Computed values

When C4H8BrNO2 [P212121] is calculated with r2SCAN+rVV10, the Br NQCC (absolute value) is 40.7 MHz and the highest Br NQR frequency is 22.5 MHz.